DFT results

- the reaction Ir(acac)* + O* → Ir(CH3C(O)CHC(CH2)O)* + OH* on Ir(100), acac: acetylacetonate: harmonic transition-state theory on RPBE//rev-vdW-DF2 log10 of the forward rate constant in s⁻¹ (200 °C, per site at unit coverages) 3.8, log10 of the forward rate constant in s⁻¹ (300 °C, per site at unit coverages) 5.3, log10 of the forward rate constant in s⁻¹ (400 °C, per site at unit coverages) 6.4, log10 of the backward rate constant in s⁻¹ (300 °C, per site at unit coverages) 1.4
- Si dangling bond (backed by two O and one Si) with added S near the interface of SiO2 on Si(110), 1.4 Å into the amorphous SiO2 from interface 1: HSE06 hybrid DFT (remark: one site in one model; the site was built around H, so may be tight; a lower structure may be missing; the passivant also bonds to other atoms; not checked against measurements) passivation reaction energy (negative if exothermic) exchanging atoms with orthorhombic S8 (Fermi level at mid-gap of Si) -0.88 eV, passivation reaction energy (negative if exothermic) from H2S, releasing H2 (Fermi level at mid-gap of Si) -0.46 eV
- diamond(111) surface with a full monolayer of H, one per top C atom, etch step (*C)3CH + H2O(g) → (*C)2CH(OH) + *CH (H2O breaking the C-C back bond), 0.88 nm² cell: r²SCAN+rVV10 change in the cell's outward dipole (at the transition state, from the surface before the step) -0.42 e Å, change in the cell's outward dipole (with the products adsorbed, from the surface before the step) -0.18 e Å
- intergranular diffusion of nitrogen along the Σ3(111)[1$\bar{1}$0] symmetrical tilt boundary of bcc tungsten: RPBE (remark: the same calculation in r2SCAN missed its lab check) energy of the substitutional N above the most stable state of N there 1.71 eV, energy of the interstitial N above the most stable state of N there 0.00 eV
- LaF$_{3}$ (0001), ligand transfer F* + CCl4 → Cl* + CFCl3, which hands Cl to a top La atom (originally bonded to 9 F), 1.33 nm² cell: r²SCAN+rVV10 (remark: other bonds change too) zero-point correction to the activation barrier (from the adsorbed state) -0.02 eV, zero-point correction to the transition-state energy (relative to the separated reactants) 0.00 eV, zero-point correction to the reaction energy (from the separated reactants to the separated products) 0.03 eV
- amorphous phase of Na$_{2}$Si$_{2}$O$_{5}$, reaction Na-O + H2 → Na-H + H-O of one molecule with one Na-O bond, at one 2.41 Å bond picked for a low transition state, with the attacked Na bonded to 4 O, and the leaving O to 1 Si and 4 Na at angles of 76°, 89°, 112° and 137° to the bond, in the product: r²SCAN+rVV10 (remark: a learned potential made the glass; other bonds change too) Bader charge of the attacked Na 0.86 e, Bader charge of the leaving O -1.50 e, Bader charge of the molecule's attacking H -0.74 e, Bader charge of the transferred H 0.64 e
- a free-standing (101) film of 6 cation layers cut from tetragonal (P42/nmc) HfO2, indexed on a 3.6 × 3.6 × 5.2 Å cell, with 2 H2O taken up on each face, doped with 2 Gd for Hf and 1 O vacancy per 45 Å² cell, dopants in the outermost cation layer at the face with the lower vacuum level before doping: LDA on r²SCAN+rVV10 geometries (remark: the same calculation in r2SCAN+rVV10 missed its lab check; includes the doped film's leaving its phase; the doped film is only metastable with the dopants in the middle) segregation energy from the film's middle (negative if favorable) -0.165 eV per Gd
- Al(CH$_{3}$CH(CH$_{2}$)CH$_{3}$)2I on Al-terminated D0_23 ZrAl$_{3}$(110): RPBE//rev-vdW-DF2 (remark: the same calculation in rev-vdW-DF2 missed its lab check; some starts fell apart, so it may be short-lived) adsorption energy (negative if bound) -0.24 eV, formation energy (against Al(s), CH4(g), HI(g) and H2(g)) 5.10 eV
- methylated silica glass (SiCOH) with equal numbers of methyl groups and Si atoms (simulation cell Si$_{22}$C$_{22}$O$_{33}$H$_{66}$), reaction Si-CH3 + CH3OH → Si-OCH3 + CH4 of one molecule with one Si-CH3 bond, at one 1.85 Å bond picked for a low transition state, with the attacked Si bonded to 2 O and 2 C, and the leaving C to 3 H and 1 Si at angles of 111°, 111° and 112° to the bond, in the product: r²SCAN+rVV10 (remark: the glass is a bond-switching model) Bader charge of the attacked Si 3.14 e, Bader charge of the molecule's O -1.39 e
- amorphous ternary oxide containing gallium and zinc in a mole ratio of 1 to 1, O atom (bonded to 3 Ga; 2.97 Å from the defect) at an O vacancy holding one H (charge +1; as H on metal; the missing O was bonded to 1 Ga and 2 Zn; nearest metals Zn at 1.6 Å, Zn at 1.9 Å, Ga at 2.8 Å, Ga at 3.2 Å and Ga at 3.4 Å): r2SCAN meta-GGA (remark: such values missed their lab check; a learned potential made the glass; includes a lasting rearrangement of the glass) quadrupole coupling C_Q of ¹⁷O 4.79 MHz, field-gradient asymmetry η 0.35
- Bi atom inserted into amorphous W$_{36}$Si$_{14}$N$_{50}$, relaxed from the largest voids, mean over sites: r2SCAN meta-GGA (remark: a learned potential made the glass) Bader charge of Bi (at rest) 0.67 e, Bader volume of Bi (at rest) 23.9 Å³, magnetic moment of Bi (at rest) 0 μB, distance from Bi to its nearest atom (at rest) 2.38 Å
- amorphous In-Ga-Zn oxide (In:Ga:Zn = 1:1:2), O atom (bonded to 2 In and 2 Zn; 3.96 Å from the defect) at interstitial H (charge -1; as H on metal; nearest metals Zn at 1.6 Å, In at 1.9 Å, Ga at 2.5 Å, Ga at 3.0 Å and Ga at 3.4 Å): r2SCAN meta-GGA (remark: not checked against measurements; a learned potential made the glass; usually not the lowest form at this charge; includes a lasting rearrangement of the glass; without the cell's charged background, about 0.2 eV higher per unit of positive charge; with the core hole its sign may differ) initial-state O 1s binding-energy shift (relative to its element's mean in the defect-free film) -0.07 eV, initial-state O 1s binding-energy shift (relative to the same atom without the defect) -0.07 eV
- 3C-SiC in F-43m, interstitial Cr, charge +1, 5 unpaired electrons: r2SCAN meta-GGA distance from Cr to C (the 4 nearest C) 1.98 Å, stretching force constant between Cr and C (the 4 nearest C) 13.0 eV/Å², distance from Cr to Si (the 6 nearest Si) 2.33 Å, stretching force constant between Cr and Si (the 6 nearest Si) 7.5 eV/Å²
- sapphire (aluminium oxide), carbon atom occupying an aluminum lattice site neighboring a missing oxygen atom (C$_\text{Al}$–V$_\text{O}$), net spin 1 μB at charge 0 and 2 μB at charge -1: HSE06 hybrid DFT (remark: it has rearranged away from the named sites; one charge is never the lowest (negative U); the same atoms are lower as another defect; the carrier changes its orbital on the way; one vibration describes it poorly; such barriers missed their lab check, and real ones can be far lower) Marcus capture barrier (electron capture at charge 0) 0.05 eV
- indium(III) nitride, niobium atom occupying an indium lattice site (Nb$_\text{In}$), with the pure elements as reservoirs: HSE06 hybrid DFT (remark: an unsure finite-size correction; a hybrid suits this metal reservoir poorly; not checked against measurements) formation energy with Fermi level in mid gap -4.62 eV, most stable charge with Fermi level in mid gap 2 e, formation energy with Fermi level at valence band top (charge +2) -5.30 eV
- gas-phase ligand exchange Ni(EtCp)2 + Al(CH3)3 → Ni(EtCp)(CH3) + Al(EtCp)(CH3)2: transition-state theory with Eckart tunneling on ωB97M-V//ωB97X-D3(BJ) (remark: not checked against measurements) log10 of the rate constant in cm³ molecule⁻¹ s⁻¹ (100 °C, high-pressure limit) -23.6, log10 of the rate constant in cm³ molecule⁻¹ s⁻¹ (200 °C, high-pressure limit) -20.4, log10 of the rate constant in cm³ molecule⁻¹ s⁻¹ (300 °C, high-pressure limit) -19.1, log10 of the rate constant in cm³ molecule⁻¹ s⁻¹ (400 °C, high-pressure limit) -18.5
- InGaZnO$_{4}$ quenched into the amorphous state at 3 K ps⁻¹, Zn atom (with a share of the trapped electrons; neighbours O at 1.96, 2.07 and 2.16 Å; nearest metal Ga at 2.42 Å; 1.78 Å from the defect) at an O vacancy with one H 2.2 Å away (charge -1; as H on metal; the missing O was bonded to 1 In, 1 Ga and 2 Zn; the metals nearest to the vacant site are Ga at 1.7 Å, Zn at 1.8 Å, Zn at 2.3 Å, In at 2.4 Å and Zn at 2.9 Å): r²SCAN ΔSCF (remark: not checked against measurements; a learned potential made the glass; metals trap two of the electrons, and in HSE06 such forms are almost never as stable as charge +1; without the cell's charged background, about 0.2 eV higher per unit of positive charge) core-level Zn 2p binding-energy shift (relative to its element's mean in the defect-free film) 0.00 eV
- bare monoclinic HfO2(-111), band of the antisymmetric Hf-O stretch of O bonded to three Hf (mixed with the skeletal bend at Hf bonded to seven O; one mode per cell) at the reacting site before the step HfCl3* → HfCl2* + Cl* (earlier: HfCl4 dissociates at its bond to Cl), 1.3 nm² cell: r²SCAN+rVV10 (remark: such values missed their lab check in r2SCAN+rVV10) harmonic wavenumber 704 cm-1
- vanadium in Im$\bar{3}$m, Cl–vacancy complex: RPBE on rescaled r²SCAN geometries (remark: not checked against measurements; run without spin, though r2SCAN would give the crystal moments) log10 of the vacancies per host atom needed to trap half of the Cl (100 °C) -33.0, log10 of the vacancies per host atom needed to trap half of the Cl (400 °C) -18.9, log10 of the vacancies per host atom needed to trap half of the Cl (800 °C) -12.4
- α-cristobalite SiO$_{2}$(101) slab bearing 4.9 single silanols (≡Si-OH) per square nanometer of surface, band of the torsion of OH bonded to B (one mode per cell) at the reacting site before the step B-O-H* + HfCl4 → B-O-HfCl3* + HCl (earlier: BCl3 binds at O-H and loses Cl as HCl, then H2O replaces the grafted group's Cl with OH, releasing HCl (twice)), 1.6 nm² cell: r²SCAN+rVV10 (remark: such values missed their lab check in r2SCAN+rVV10) harmonic wavenumber 501 cm-1
- diamond-cubic Ge in Fd-3m, Mn on Ge's site, at the measured lattice, charge -2, spin 5/2, about Td symmetry, nucleus: Ge with 4 Ge at 2.44 to 2.45 Å, 8.0 Å from the atom with the most spin, mean of 12 alike: PBEsol on HSE06 geometries (remark: the isotropic part lacks core polarization) isotropic ⁷³Ge hyperfine coupling a -1.15 MHz, axial ⁷³Ge hyperfine coupling b (A∥ = a + 2b) -0.05 MHz
- fivefold-coordinated site on the α-AlF$_{3}$ (01$\bar{1}$2) surface, ligand transfer F* + In(CH3)3 → CH3* + InF(CH3)2, which hands CH3 to a top Al atom (originally bonded to 5 F), 1.92 nm² cell: r²SCAN+rVV10 zero-point correction to the activation barrier (from the adsorbed state) -0.03 eV, zero-point correction to the transition-state energy (relative to the separated reactants) 0.02 eV, zero-point correction to the adsorption energy before reaction 0.05 eV, zero-point correction to the reaction energy (from the separated reactants to the separated products) -0.01 eV
- isolated V atom adsorbed on the basal plane of single-layer 1T-SnS$_{2}$: r²SCAN+rVV10 (remark: this method missed its lab check on metal adatoms; may depend on the cell and k-mesh) adsorption energy from the free atom (negative if bound) -4.544 eV
- N DB (two Si backbonds) + F near the Si$_{3}$N$_{4}$/Si(001) interface, 0.4 Å into the amorphous Si3N4 from interface 1: HSE06 hybrid DFT (remark: one site in one model; the defect moves or rebonds away from this site; the site was built around H, so may be tight; a lower structure may be missing; its depth differs with its charge; not checked against measurements) binding energy (positive if bound) relative to a free F atom (charge 0 before and after) 0.63 eV, binding energy (positive if bound) relative to a free F atom (Fermi level at the VBM of Si) 0.34 eV, binding energy (positive if bound) relative to a free F atom (Fermi level at mid-gap of Si) 0.63 eV, binding energy (positive if bound) relative to a free F atom (Fermi level at the CBM of Si) 0.09 eV
- zircon-type ZrSiO$_{4}$, lanthanum atom occupying a zirconium lattice site (La$_\text{Zr}$), charge +1, spin 1, about C1 symmetry, nucleus: O with 1 Si at 1.65 Å and 1 Zr at 2.11 Å, with the most spin: PBEsol on HSE06 geometries (remark: the defect's images may have set the spin's place) isotropic ¹⁷O hyperfine coupling a -16.0 MHz, axial ¹⁷O hyperfine coupling b (A∥ = a + 2b) -33.2 MHz, quadrupole coupling eQVzz/h of ¹⁷O -6.04 MHz, net spin on the atom (in its Voronoi cell) 0.424 electrons
- amorphous In-Zn oxide (In:Zn = 1:3), O atom (bonded to 1 In and 3 Zn; to 1 In and 2 Zn without the defect; 3.31 Å from the defect) at interstitial H (charge -1; as a hydroxyl; nearest metals Zn at 2.5 Å, Zn at 2.6 Å, Zn at 2.7 Å, Zn at 2.7 Å and Zn at 2.8 Å): r2SCAN meta-GGA (remark: not checked against measurements; a learned potential made the glass; it may ionize in a larger cell; metals trap two of the electrons, and in HSE06 such forms are almost never as stable as charge +1; includes a lasting rearrangement of the glass; without the cell's charged background, about 0.2 eV higher per unit of positive charge; with the core hole its sign may differ) initial-state O 1s binding-energy shift (relative to its element's mean in the defect-free film) -0.04 eV, initial-state O 1s binding-energy shift (relative to the same atom without the defect) 0.19 eV
- HZO in Pc, lanthanum atom occupying a zirconium lattice site (La$_\text{Zr}$), net spin 1 μB at charge 0 and 0 μB at charge -1: HSE06 hybrid DFT (remark: the same atoms are lower as another defect) transition level above valence band (0/-1) 0.75 eV, transition level below conduction band (0/-1) 4.87 eV
- SiHI2 adsorbed on Co/Si-terminated CoSi(100) precovered with 1.3 iPr-amd per nm², 1.56 nm² cell, iPr-amd: N,N'-diisopropylacetamidinate: r²SCAN+rVV10//rev-vdW-DF2 (remark: the same calculation in rev-vdW-DF2 missed its lab check on clean surfaces; a bond is so stretched that an adsorbate may be little more than its pieces; the slab's lower magnetic state isn't used; the clean surface's cell may differ in width) change in adsorption energy from the clean surface (positive if weaker) 0.13 eV
- the reaction CoCp(CO)2* → Co(CO)2* + (Cp)* on Si-terminated CoSi2(111) precovered with 2.7 N(CH3)2 per nm², 1.49 nm² cell: harmonic transition-state theory on optB88-vdW//rev-vdW-DF2 (remark: the same calculation in rev-vdW-DF2 missed its lab check on clean surfaces' barriers; a lower path may have been missed; the saddle is mainly another motion than the bond's breaking; may be too fast, as any rise to the separated fragments isn't counted; DFT didn't follow the whole path) log10 of the forward rate constant in s⁻¹ (200 °C) 3.8, log10 of the forward rate constant in s⁻¹ (300 °C) 5.6, log10 of the forward rate constant in s⁻¹ (400 °C) 6.9, log10 of the reaction probability per collision from the gas (300 °C, if the layer doesn't block it) -1.5
- CH$_{3}$CH$_{2}$I* dissociation to CH$_{3}$CHI* and H* on the PhEt-covered Ru(0001) surface (1.3 PhEt/nm²), 1.59 nm² cell, PhEt: ethylbenzene: rev-vdW-DF2 (remark: this method missed its lab check on clean surfaces' barriers; an adsorbed state may be short-lived; further bonds break past the saddle; the top lies below the separated reactants or products) reverse activation barrier from the separately adsorbed products -0.43 eV
- aluminum nitride, calcium atom occupying an aluminum lattice site neighboring a hydrogen interstitial (Ca$_\text{Al}$–H$_\text{i}$), net spin 1 μB at charge -1 and 0 μB at charge -2: r2SCAN meta-GGA (remark: one charge is never the lowest (negative U); the pair isn't bound at some charges; such values missed their lab check) emission width at 0 K (electron capture at charge -1) 0.71 eV, emission width at 0 K (hole capture at charge -2) 0.56 eV
- clean (110) surface of tantalum, surface Ta atom (bonded to H and 10 Ta, and to Si of the adsorbate; level with the adsorbate-free surface's top heavy atom; one of 3 alike) beside reacted SiH4 (split into SiH (on Ta) and 3 × H (on Ta)), coverage 0.81 per nm²: PBEsol ΔSCF on r²SCAN+rVV10 geometries (remark: its lab check passed, but had no case like this; other products may be lower) core-level Ta 4f7/2 binding energy (from the Fermi level, calibrated to one measured line) 21.79 eV, core-level Ta 4f7/2 binding-energy shift (relative to the substrate's own line) 0.22 eV